Computed values

crystal, symmetry, functional, remark, result
RbCrSe2, R3m, GGA-PBEsol, -, Hill shear modulus 28.25 GPa; Hill Young's modulus EH 71.04 GPa; elastic constant C11 87.03 GPa; elastic constant C12 31.11 GPa; elastic constant C13 27.87 GPa; elastic constant C33 91.53 GPa
orthorhombic NaLi2Lu3Rh3Sb3, No. 44, GGA-PBEsol, -, Hill shear modulus 54.31 GPa; Hill Young's modulus EH 139.3 GPa; ω_max(Γ) of the simulation cell 359.0 cm⁻¹; mixing enthalpy with respect to F-43m LiLuRhSb and F-43m NaLuRhSb 5.181 meV/atom; Poisson's ratio (Voigt–Reuss–Hill average) 0.283; longitudinal sound velocity vl (polycrystalline) 4.288 km/s
SrHN, I4mm, PET-MAD-S 1.6+D3(BJ) (machine-learned potential), -, Hill shear modulus 35.82 GPa; Hill Young's modulus EH 90.22 GPa; elastic constant C11 147.7 GPa; elastic constant C12 15.70 GPa; elastic constant C13 23.69 GPa; elastic constant C33 140.7 GPa
orthorhombic Ti2HfIr2CoAlGa, No. 24, PET-OMat-S (machine-learned potential), doubtful: it relaxed to a cell whose proportions differ from the given one's by over 8%, Hill shear modulus 42.42 GPa; Hill Young's modulus EH 117.1 GPa; ω_max(Γ) of the simulation cell 378.0 cm⁻¹; mixing enthalpy with respect to P-4m2 Ti2HfIr2CoAl2 and P-4m2 Ti2HfIr2CoGa2 0.527 meV/atom; Poisson's ratio (Voigt–Reuss–Hill average) 0.381; longitudinal sound velocity vl (polycrystalline) 4.452 km/s
orthorhombic FeOsAl4, No. 26, PET-OMat-S (machine-learned potential), -, Hill shear modulus 74.48 GPa; Hill Young's modulus EH 191.2 GPa; ω_max(Γ) of the simulation cell 431.6 cm⁻¹; Poisson's ratio (Voigt–Reuss–Hill average) 0.283; longitudinal sound velocity vl (polycrystalline) 5.862 km/s; transverse elastic wave velocity in the polycrystal 3.223 km/s
cubic Rb3SF, No. 221, PET-MAD-S 1.6+D3(BJ) (machine-learned potential), -, Hill shear modulus 12.52 GPa; Hill Young's modulus EH 32.31 GPa; elastic constant C11 59.79 GPa; elastic constant C12 8.69 GPa; elastic constant C44 7.42 GPa; Poisson's ratio (Voigt–Reuss–Hill average) 0.291
monoclinic Sr2Sb2O2Te3, No. 12, MACE-MPA-0+D3(BJ) (machine-learned potential), -, Hill shear modulus 22.16 GPa; Hill Young's modulus EH 55.84 GPa; ω_max(Γ) of the simulation cell 575.5 cm⁻¹; Poisson's ratio (Voigt–Reuss–Hill average) 0.260; longitudinal sound velocity vl (polycrystalline) 3.419 km/s; transverse elastic wave velocity in the polycrystal 1.947 km/s
monoclinic Ag2HgSiSeTe3, No. 8, PET-OMat-S (machine-learned potential), -, Hill shear modulus 10.02 GPa; Hill Young's modulus EH 27.27 GPa; Poisson's ratio (Voigt–Reuss–Hill average) 0.361; longitudinal sound velocity vl (polycrystalline) 2.752 km/s; transverse elastic wave velocity in the polycrystal 1.284 km/s; θD from the mean sound velocity 137.1 K
MgHgZn2TeSe3, Cm, PET-OMat-S+D3(BJ) (machine-learned potential), -, Hill shear modulus 18.73 GPa; Hill Young's modulus EH 50.05 GPa; ω_max(Γ) of the simulation cell 306.0 cm⁻¹; mixing enthalpy with respect to I-42m MgHgZn2Se4 and I-42m MgHgZn2Te4 7.518 meV/atom; Poisson's ratio (Voigt–Reuss–Hill average) 0.337; longitudinal sound velocity vl (polycrystalline) 3.665 km/s
monoclinic ordered Mn2Co4AlSn0.5Si0.5, No. 12, MACE-MPA-0 (machine-learned potential), -, Hill shear modulus 91.20 GPa; Hill Young's modulus EH 233.5 GPa; ω_max(Γ) of the simulation cell 342.1 cm⁻¹; mixing enthalpy with respect to R-3m Mn2Co4AlSn and R-3m Mn2Co4AlSi 4.739 meV/atom; Poisson's ratio (Voigt–Reuss–Hill average) 0.280; longitudinal sound velocity vl (polycrystalline) 6.209 km/s
monoclinic MnFeB8, No. 10, SevenNet-0 (machine-learned potential), -, Hill shear modulus 93.73 GPa; Hill Young's modulus EH 248.7 GPa; ω_max(Γ) of the simulation cell 973.7 cm⁻¹; mixing enthalpy with respect to Pnnm MnB4 and Pnnm FeB4 -6.461 meV/atom; Poisson's ratio (Voigt–Reuss–Hill average) 0.327; longitudinal sound velocity vl (polycrystalline) 8.952 km/s
BeCdSnPbAs4, I-4, MACE-MPA-0 (machine-learned potential), -, Hill shear modulus 19.75 GPa; Hill Young's modulus EH 52.91 GPa; ω_max(Γ) of the simulation cell 477.4 cm⁻¹; mixing enthalpy with respect to I-42m BeCdSn2As4 and I-42m BeCdPb2As4 -1.922 meV/atom; Poisson's ratio (Voigt–Reuss–Hill average) 0.339; longitudinal sound velocity vl (polycrystalline) 3.719 km/s
triclinic MgCd3AsSe2I, No. 1, PET-OMat-S (machine-learned potential), -, Hill shear modulus 12.98 GPa; Hill Young's modulus EH 34.72 GPa; ω_max(Γ) of the simulation cell 280.4 cm⁻¹; mixing enthalpy with respect to I-4 Cd4AsSe2I and I-4 Mg4AsSe2I -5.421 meV/atom; Poisson's ratio (Voigt–Reuss–Hill average) 0.337; longitudinal sound velocity vl (polycrystalline) 3.341 km/s
orthorhombic Sc6Zn5Si, No. 65, PET-OMAD-S (machine-learned potential), -, Hill shear modulus 45.23 GPa; Hill Young's modulus EH 114.2 GPa; Poisson's ratio (Voigt–Reuss–Hill average) 0.262; longitudinal sound velocity vl (polycrystalline) 5.366 km/s; transverse elastic wave velocity in the polycrystal 3.047 km/s; θD from the mean sound velocity 386.7 K
monoclinic ordered MgGeSb0.5AsP0.5, No. 5, HSE, -, Hill shear modulus 28.42 GPa; Hill Young's modulus EH 73.43 GPa; mixing enthalpy with respect to I212121 MgGeSbAs and I212121 MgGeAsP 0.868 meV/atom; Poisson's ratio (Voigt–Reuss–Hill average) 0.292; longitudinal sound velocity vl (polycrystalline) 4.879 km/s; transverse elastic wave velocity in the polycrystal 2.646 km/s
orthorhombic VCr3Fe5, No. 44, MACE-MPA-0 (machine-learned potential), -, Hill shear modulus 87.55 GPa; Hill Young's modulus EH 223.9 GPa; ω_max(Γ) of the simulation cell 254.2 cm⁻¹; mixing enthalpy with respect to I4/mmm VCr8 and I4/mmm VFe8 70.50 meV/atom; Poisson's ratio (Voigt–Reuss–Hill average) 0.279; longitudinal sound velocity vl (polycrystalline) 6.146 km/s